| formula | symmetry | system | functional | remark | result | measured |
|---|---|---|---|---|---|---|
| ordered Ta1.5Nb1.5Zn | R32, #155 | superlattice with a 1 + 1 repeat | HSE06 hybrid DFT | - | density of states within about 0.4 eV of the Fermi level 0.897 states/eV per atom | - |
| Co4ZrTiSi4 | P4/mmm | 1 + 1 superlattice | BEEF-vdW | - | formation energy -0.67 eV/atom | - |
| MnCo2 intermetallic | Fd-3m, #227 | - | DFT (PBEsol) | - | density of states within about 0.4 eV of the Fermi level 1.106 states/eV per atom; spin polarisation near the Fermi level -38.12 %; largest spin moment on one atom 3.258 μB | - |
| NiPtAuZn intermetallic | P4/mmm, #123 | superlattice with a 2 + 2 repeat | DFT (PBEsol) | - | net magnetic moment 0.10 μB/atom | - |
| ordered In0.25Al0.5Ga0.25As0.5Sb0.5 | P1, #1 | - | PET-OMat-S (machine-learned potential) | - | shear modulus (Hill average) 29.66 GPa; Young's modulus (Hill average) 74.60 GPa; highest zone-centre vibration of the computed cell 332.4 cm⁻¹; Poisson's ratio (Hill average) 0.258; Vickers hardness (empirical estimate) 4.479 GPa; longitudinal speed of sound in a polycrystal 4.411 km/s | - |
| SrAgBiS3 (strontium silver bismuth sulfide) | P21/m, #11 | - | DFT-LDA | - | mean electron effective mass 0.31 m_e | - |
| BaSrNi2S6 | P-3m1 | 2 + 2 superlattice | r2SCAN+rVV10 | doubtful: the average over energy may be far from the value at the Fermi level itself, and can even change the other way | density of states within about 0.4 eV of the Fermi level 0.387 states/eV per atom | - |
| ordered Ba0.5Sr0.5Se0.25S0.25Te0.5 | Pmm2, #25 | superlattice with a 1 + 1 repeat | PET-OMat-S (machine-learned potential) | - | formation energy -1.88 eV/atom | - |
| Fe2PtPdSi2 (iron platinum palladium silicide) | P4mm, #99 | - | MS0 | - | density of states within about 0.4 eV of the Fermi level 0.370 states/eV per atom; spin polarisation near the Fermi level -36.89 %; largest spin moment on one atom 2.020 μB | - |
| Zr3Cu2In intermetallic | P4/mmm, #123 | - | r2SCAN meta-GGA | - | density of states within about 0.4 eV of the Fermi level 0.795 states/eV per atom | - |
| ordered Sn0.5Ge0.5O2 | P-421m, #113 | superlattice with a 2 + 2 repeat | HSE06 hybrid DFT | - | density 6.655 g/cm³; mean distance to the nearest neighbour 1.916 Å; lattice constant a 4.582 Å; lattice constant c 6.070 Å; mean distance from Sn to its 6 nearest neighbours 2.042 Å; mean distance from Ge to its 6 nearest neighbours 1.909 Å | - |
| Ir2In3 intermetallic | P-3m1, #164 | - | OFR2 | - | density of states within about 0.4 eV of the Fermi level 0.544 states/eV per atom | - |
| CsBaSb (cesium barium antimonide) | P63/mmc, #194 | - | PET-OMAD-S+D3(BJ) (machine-learned potential) | - | volume 37.9 Å³/atom | - |
| CaTiSb2 | R-3m | - | DFT (PBEsol) | - | formation energy -0.67 eV/atom | - |
| NaScS2 (sodium scandium sulfide) | P3m1, #156 | - | mBJ | - | mean electron effective mass 1.03 m_e | - |
| MoTiS2TeSe | P3m1, #156 | superlattice with a 2 + 2 repeat | DFT-LDA | - | volume 19.8 Å³/atom | - |
| ordered Fe2CoSi0.5Ge0.5 | P-4m2, #115 | superlattice with a 1 + 1 repeat | OFR2 | - | net magnetic moment 1.26 μB/atom | - |
| Pt2Ag5Au5 | Pmmm | 1 + 1 superlattice | r2SCAN meta-GGA | - | formation energy -0.05 eV/atom | - |
| BaPdAgBi2 intermetallic | P4/nmm, #129 | - | r2SCAN meta-GGA | - | density 9.193 g/cm³; mean distance to the nearest neighbour 2.994 Å; lattice constant a 4.933 Å; lattice constant c 11.43 Å; mean distance from Bi to its 4 nearest neighbours 2.854 Å | - |
| Au2Ga intermetallic | I4/mmm, #139 | - | HSE06 hybrid DFT | - | density of states within about 0.4 eV of the Fermi level 0.247 states/eV per atom | - |
| CoNi intermetallic | P4/nmm, #129 | - | WC | - | net magnetic moment 1.12 μB/atom | CoNi (Fm-3m): saturation moment per atom = 1.2 μB (extrapolated to 0 K and infinite field, magnetic induction) |
| Nb2WAl | P4/mmm | - | PET-MAD-S 1.6 (machine-learned potential) | - | volume 16.9 Å³/atom | - |
| Fe2CoPdNi4 | P4/mmm | 1 + 1 superlattice | DFT (PBEsol) | - | density of states within about 0.4 eV of the Fermi level 0.854 states/eV per atom; spin polarisation near the Fermi level -57.29 %; largest spin moment on one atom 2.845 μB; magnetocrystalline anisotropy (positive for an easy axis) 0.025 meV/atom; magnetocrystalline anisotropy per volume (positive for an easy axis) 0.357 MJ/m³; orbital moment of the most magnetic element 0.057 μB | - |
| BiAl2Rb2AsH2 | Pc, #7 | superlattice with a 2 + 2 repeat | PET-MAD-S 1.6+D3(BJ) (machine-learned potential) | - | bulk modulus 31 GPa | - |
| BaSrNi2Zn2Si2Ge2 | C222 | 1 + 1 superlattice | PET-OMat-S (machine-learned potential) | - | formation energy -0.38 eV/atom | - |
| Cr6CoRh intermetallic | P-4m2, #115 | superlattice with a 2 + 2 repeat | r2SCAN meta-GGA | doubtful | volume 11.9 Å³/atom | - |
| Ca2Ni3CuGe2 (calcium nickel copper germanide) | P3m1, #156 | - | WC | doubtful: it includes the strain energy of another functional's geometry | formation energy -0.43 eV/atom | - |
| Ba2CPNI2 | Cm, #8 | - | PET-OMat-S (machine-learned potential) | - | elastic Debye temperature 126.9 K | - |
| ordered Cs2.5K0.5Sb0.5As0.5 | P-6m2, #187 | superlattice with a 1 + 1 repeat | TM | doubtful: it includes the strain energy of another functional's geometry | formation energy -0.35 eV/atom | - |
| Ti3Zn | Pm-3m | - | PBEsol+DMFT | - | largest lasting moment of a d shell in the paramagnet 0.264 μB; largest instantaneous moment of a d shell 1.719 μB; mass enhancement of the quasiparticles 1.285 | - |
| FeNiPd3Au intermetallic | Pmma, #51 | superlattice with a 2 + 2 repeat | EAM (force field) | - | bulk modulus 175 GPa | - |
| LiCoIrSi (lithium cobalt iridium silicide) | P3m1, #156 | superlattice with a 3 + 3 repeat | DFT (PBEsol) | - | volume 11.0 Å³/atom | - |